Within ωB97M-V//r2SCAN+rVV10, the reaction O-TaCl4* + SiH4 → O-TaHCl3* + SiH3Cl (ligand swap with a co-reactant; following O-H* + TaCl5 → O-TaCl4* + HCl; the grafted Ta is bonded to one O and one OH of the surface) on α-cristobalite SiO$_{2}$(101) terminated by 4.9 non-geminal single silanol groups per nm² (1.63 nm² simulation cell) (remark: not checked against measurements) is found to have a forward reaction barrier from the adsorbed state of 1.11 eV, a ΔE‡ measured from the infinitely separated reactants of 0.80 eV, a reverse activation energy from the adsorbed products of 0.64 eV and an overall activation energy, largest rise from any state to a later one, with desorption included of 1.11 eV.
Within r2SCAN+rVV10, the reaction N-H* + MoO2Cl2 → N-MoO2Cl* + HCl (first ligand exchange) on AlN(10-10), with one NH2 on each top Al and one H on each top N (0.93 nm² cell) (remark: this method missed its lab check on barriers; a lower path may exist) is found to have a forward reaction barrier from the adsorbed state of 0.65 eV, a ΔE‡ measured from the infinitely separated reactants of -0.98 eV, a reverse activation energy from the adsorbed products of 0.52 eV and an overall activation energy, largest rise from any state to a later one, with desorption included of 1.45 eV.